DFT results

1. BaMnON (space group P4/nmm, #129): r2SCAN meta-GGA maximum local magnetic moment 3.21 μ_B, magnetization 0.00 T, ferromagnetic stabilization energy relative to the lowest competing magnetic order -101.8 meV per magnetic atom
2. Pb$_{2}$CrOsO$_{6}$ (space group R-3, #148): r2SCAN+rVV10 maximum local magnetic moment 2.25 μ_B, magnetization 0.00 T, ferromagnetic stabilization energy relative to the lowest competing magnetic order -228.9 meV per magnetic atom
3. Tl2MnCr2O6 (space group Pnma): r2SCAN+rVV10 maximum local magnetic moment 2.57 μ_B, magnetization 0.00 T, ferromagnetic stabilization energy relative to the lowest competing magnetic order -18 meV per magnetic atom
4. PbRuO$_{3}$ (space group Imma, #74): r2SCAN meta-GGA maximum local magnetic moment 1.09 μ_B, magnetization 0.37 T, absolute spin polarisation at the Fermi level 83 %, ferromagnetic stabilization energy relative to the lowest competing magnetic order 17 meV per magnetic atom
5. MnOF$_{2}$ (space group C2/c, #15): r2SCAN+U maximum local magnetic moment 2.96 μ_B, magnetization 0.79 T, absolute spin polarisation at the Fermi level 100 %, ferromagnetic stabilization energy relative to the lowest competing magnetic order 105.9 meV per magnetic atom
6. Li$_{5}$Cr$_{2}$H$_{13}$ (space group C2/m, #12): r2SCAN meta-GGA maximum local magnetic moment 1.53 μ_B, magnetization 0.00 T, ferromagnetic stabilization energy relative to the lowest competing magnetic order -2 meV per magnetic atom
7. ZrMn$_{2}$ (space group P6$_{3}$/mmc, #194): r2SCAN meta-GGA maximum local magnetic moment 3.40 μ_B, magnetization 0.00 T, absolute spin polarisation at the Fermi level 0.0 %, ferromagnetic stabilization energy relative to the lowest competing magnetic order -150 meV per magnetic atom
8. KVO$_{2}$ (space group I-42d, #122): DFT (PBE) maximum local magnetic moment 1.42 μ_B, magnetization 0.36 T, absolute spin polarisation at the Fermi level 100 %, ferromagnetic stabilization energy relative to the lowest competing magnetic order 43.1 meV per magnetic atom